Computed values

Crystal, Space group, Method, Volume [A^3/atom]
Cs2PdTe2, "C2/m, No. 12", HSEsol, 37
Zr26Pd27Sn27, "F-43m, No. 216", r2SCAN meta-GGA, 22
YReCoSi2, "P4/nmm, No. 129", r2SCAN meta-GGA, 16
BaSr2GeO4(O2), "Cmc21, No. 36", r²SCAN+rVV10, 16